Calculations on the (33-1) surface of CdTe3Zn2 (Cc) with r2SCAN+rVV10 yield a surface energy per unit area of 0.41 J/m². Calculations on the (20-21) surface of ClHOZn (P6_3mc) with r2SCAN+rVV10 yield a surface energy per unit area of 0.41 J/m². With r²SCAN, we obtain for the (10-11) surface of AlInO6Zn3 (R3m) a surface energy per unit area of 1.15 J/m². With r²SCAN, we obtain for the (023) surface of Co13Ir2 (P-1) a surface energy per unit area of 2.28 J/m². With r²SCAN, we obtain for the (221) surface of Nb2NiSi2 (P4/mbm) (nonmagnetic calculation) a surface energy per unit area of 2.01 J/m². Calculations on the (10-10) surface of Mg2Ge3O8 (P63mc) with r2SCAN+U yield a surface energy per unit area of 1.31 J/m². With r2SCAN+rVV10, we obtain for the (111) surface of As4Cd5Rb2 (Cmcm) a surface energy per unit area of 0.56 J/m². Calculations on the (210) surface of cubic boron arsenide with r2SCAN+rVV10 (remark: may be polar) yield a surface energy per unit area of 2.05 J/m². Calculations on the (111) surface of HgLaSn2 (P4/mmm) with r²SCAN yield a surface energy per unit area of 0.61 J/m². With r²SCAN, we obtain for the (110) surface of L12 MnNi3 (Pm-3m) a surface energy per unit area of 2.45 J/m². Calculations on the (001) surface of AlGeRe (P4/nmm) with r²SCAN yield a surface energy per unit area of 1.55 J/m². Calculations on the (11-2) surface of K2Sb4S7 (C2/c) with r2SCAN+rVV10 yield a surface energy per unit area of 0.33 J/m².